r²SCAN+U gives cubic Ba2BiFeO6 (#225) (calculated at 300 K) a lattice component of thermal conductivity (κ_l) of 5.3 W/m·K, a k_L (no isotope scattering) of 5.3 W/m·K, a lattice thermal conductivity κ_L for 100 nm grains of 4.0 W/m·K, a thermal diffusivity of the lattice of 2.1 mm²/s, a constant-volume volumetric heat capacity ρc_v of 2.51 MJ/(m³ K) and a heat-capacity-weighted phonon–phonon linewidth in per cent of frequency of 3.0.
r2SCAN meta-GGA gives orthorhombic CuGaSeS (#24) (calculated at 300 K) a lattice component of thermal conductivity (κ_l) of 7.1 W/m·K, a k_L (no isotope scattering) of 7.1 W/m·K, a lattice thermal conductivity κ_L for 100 nm grains of 3.0 W/m·K, a thermal diffusivity of the lattice of 3.7 mm²/s, a constant-volume volumetric heat capacity ρc_v of 1.90 MJ/(m³ K) and a heat-capacity-weighted phonon–phonon linewidth in per cent of frequency of 2.3.
r2SCAN meta-GGA predicts that wurtz-stannite Li2CdSiS4 (calculated at 300 K) has a lattice component of thermal conductivity (κ_l) of 5.1 W/m·K, a k_L (no isotope scattering) of 5.2 W/m·K, a lattice thermal conductivity κ_L for 100 nm grains of 2.3 W/m·K, a thermal diffusivity of the lattice of 3.0 mm²/s, a constant-volume volumetric heat capacity ρc_v of 1.70 MJ/(m³ K) and a heat-capacity-weighted phonon–phonon linewidth in per cent of frequency of 1.5.
r2SCAN meta-GGA predicts that monoclinic Zn2TeO5 (#15) (calculated at 300 K) has a lattice thermal conductivity along the a axis of 3.3 W/m·K, a lattice thermal conductivity along [010] of 2.6 W/m·K and a κ_ph ∥ c of 4.0 W/m·K.
r²SCAN+rVV10 gives orthorhombic Ba3Al2P4 (#62) (calculated at 300 K) a lattice component of thermal conductivity (κ_l) of 1.9 W/m·K, a k_L (no isotope scattering) of 1.9 W/m·K, a lattice thermal conductivity κ_L for 100 nm grains of 1.2 W/m·K, a thermal diffusivity of the lattice of 1.3 mm²/s, a constant-volume volumetric heat capacity ρc_v of 1.40 MJ/(m³ K) and a heat-capacity-weighted phonon–phonon linewidth in per cent of frequency of 1.9.
r2SCAN meta-GGA gives orthorhombic BWO (#29) (calculated at 300 K) a lattice component of thermal conductivity (κ_l) of 2.0 W/m·K, a k_L (no isotope scattering) of 2.0 W/m·K, a lattice thermal conductivity κ_L for 100 nm grains of 1.8 W/m·K, a thermal diffusivity of the lattice of 0.84 mm²/s, a constant-volume volumetric heat capacity ρc_v of 2.37 MJ/(m³ K) and a heat-capacity-weighted phonon–phonon linewidth in per cent of frequency of 3.9.
r²SCAN+U predicts that BaCo4Sb2O12 (I4/m) (at 600 K) has a lattice component of thermal conductivity (κ_l) of 5.6 W/m·K, a k_L (no isotope scattering) of 5.6 W/m·K, a lattice thermal conductivity κ_L for 100 nm grains of 4.3 W/m·K, a thermal diffusivity of the lattice of 1.7 mm²/s, a constant-volume volumetric heat capacity ρc_v of 3.33 MJ/(m³ K) and a heat-capacity-weighted phonon–phonon linewidth in per cent of frequency of 1.4.
r²SCAN+U gives γ-manganese dioxide (#12) (calculated at 300 K) a lattice thermal conductivity along the a axis of 41 W/m·K, a lattice thermal conductivity along [010] of 99 W/m·K and a κ_ph ∥ c of 37 W/m·K. Experiment gives MnO2 (phase not stated) a thermal conductivity of 7.234 W/(m K) (298 K).
r²SCAN+rVV10 predicts that sulvanite Cu3NbTe4 (P-43m) (at 600 K) has a lattice component of thermal conductivity (κ_l) of 2.6 W/m·K, a k_L (no isotope scattering) of 2.7 W/m·K, a lattice thermal conductivity κ_L for 100 nm grains of 1.7 W/m·K, a thermal diffusivity of the lattice of 1.7 mm²/s, a constant-volume volumetric heat capacity ρc_v of 1.59 MJ/(m³ K) and a heat-capacity-weighted phonon–phonon linewidth in per cent of frequency of 3.0.
r²SCAN+rVV10 gives 3R-molybdenum sulfide selenide (#160) (calculated at 600 K) a lattice component of thermal conductivity (κ_l) of 23 W/m·K, a k_L (no isotope scattering) of 24 W/m·K, a lattice thermal conductivity κ_L for 100 nm grains of 13 W/m·K, a thermal diffusivity of the lattice of 11 mm²/s, a constant-volume volumetric heat capacity ρc_v of 2.08 MJ/(m³ K) and a heat-capacity-weighted phonon–phonon linewidth in per cent of frequency of 0.56.
r2SCAN meta-GGA predicts that orthorhombic Ga5P3Se3 (#25) (calculated at 600 K) has a lattice component of thermal conductivity (κ_l) of 5.2 W/m·K, a k_L (no isotope scattering) of 5.3 W/m·K, a lattice thermal conductivity κ_L for 100 nm grains of 3.3 W/m·K, a thermal diffusivity of the lattice of 2.9 mm²/s, a constant-volume volumetric heat capacity ρc_v of 1.80 MJ/(m³ K) and a heat-capacity-weighted phonon–phonon linewidth in per cent of frequency of 1.9.
r²SCAN+U predicts that orthoferrite SmFeO3 (#62) (calculated at 300 K) has a lattice component of thermal conductivity (κ_l) of 6.2 W/m·K, a k_L (no isotope scattering) of 6.3 W/m·K, a lattice thermal conductivity κ_L for 100 nm grains of 3.9 W/m·K, a thermal diffusivity of the lattice of 2.2 mm²/s, a constant-volume volumetric heat capacity ρc_v of 2.84 MJ/(m³ K) and a heat-capacity-weighted phonon–phonon linewidth in per cent of frequency of 2.4.